First-principles data

formula	symmetry	theory	maximum magnetic moment on an individual atom [Bohr magnetons]	magnetic polarization J [T]	magnitude of the spin polarisation P at the Fermi energy [%]	energy of the lowest non-ferromagnetic order relative to the ferromagnetic state [meV per magnetic atom]
In2Co3S2	R-3m, No. 166	r2SCAN meta-GGA	0.96	0.00	0.0	-8